Crystal  Space group  System  Theory  Remark  Result
monoclinic Sc₄OsCl₄  C2/c  (110)-oriented surface, 15.9 Å slab  OFR2  doubtful: it includes the strain energy of another functional's geometry  surface energy 0.24 J/m2
rhombohedral YGaSe₂  R-3m  (11-20)-oriented surface, 10.1 Å slab  BEEF-vdW  doubtful: it includes the strain energy of another functional's geometry  surface energy 0.66 J/m2
trigonal Ca₃Cu₂Zn₂P₄  P-3m1  Sb(P) defect (3-fold site), 1-in-12 replacement  r2SCAN+D3(BJ)-ATM  -  theoretical gap between filled and empty levels 0.052 eV
monoclinic RhNbO₄  P2/c  (010)-oriented surface, 11.4 Å slab  DFT (PBEsol)  -  electron affinity 5.71 eV
trigonal MgZn₅S₅Se  P3m1  V(Se)⁰ defect, supercell size: 48 atoms, reference: pure elements  DFT (r2SCAN)  -  formation energy 3.83 eV
Rb5Cl4I  I4/mmm  -  DFT (PBEsol)  -  elastic Debye temperature 153.4 K
monoclinic Y₄SiPSe₂  P2/m  -  PET-OMat-S (machine-learned potential)  -  shear modulus (Hill average) 46.42 GPa; Young's modulus (Hill average) 114.6 GPa; Poisson's ratio (Hill average) 0.235; longitudinal speed of sound in a polycrystal 5.214 km/s; transverse speed of sound in a polycrystal 3.069 km/s; elastic Debye temperature 350.5 K
IrBiP  P21/c  -  HSE12s  -  theoretical smallest direct gap 0.591 eV
A15 Mo₃Ge  -  -  SCAN+rVV10  -  density of states within about 0.4 eV of the Fermi level 0.477 states/eV per atom
tetragonal TaW₂Mo  P4mm  Mo(W)⁰ defect (14-fold site), 32-site supercell  MS0  -  density of states within about 0.4 eV of the Fermi level 0.435 states/eV per atom
tetragonal Cd₂OSe  I-42d  (110)-oriented surface, 7.9 Å slab  r2SCAN+D4  -  electron affinity 4.66 eV
MoCuAl4  P4/mmm  (101) surface, 10.1 Å film  hybrid DFT (HSE06)  doubtful: it includes the strain energy of another functional's geometry  surface energy 1.40 J/m2
Sc2CoSi2  C2/m  (010) surface, 7.8 Å film  MS-B86bl  -  work function 3.95 eV
La2YPt2  P4/mbm  neutral Pt vacancy, 30-atom cell, from the pure elements  r2SCAN+SOC  doubtful: it includes the strain energy of another functional's geometry  formation energy 2.68 eV
rhombohedral Ca₂RuAgO₆  R3  V(Ag)⁰ defect, supercell size: 40 atoms, reference: pure elements  MS1  doubtful: it includes the strain energy of another functional's geometry  formation energy 1.22 eV
Au₅Al  -  (10-10)-cut slab, t_film ≈ 13 Å, surface ∥ parent {11-20}_hex, Hg replacing the outermost Au  HISS  -  density of states within about 0.2 eV of the Fermi level 0.268 states/eV per atom